First-principles data

Task: estimate the DD-PBE0 on HSE06 geometries result for titanium replacing gallium (TiGa) in GaN (charge 0, spin 1/2, about Cs symmetry, nucleus: Ga with 4 N at 1.93 to 1.95 Å, 3.23 Å from the atom with the most spin, mean of 2 alike).
Answer: quadrupole coupling eQVzz/h of ⁶⁹Ga 3.05 MHz and net spin on the atom (in its Voronoi cell) 0.006 electrons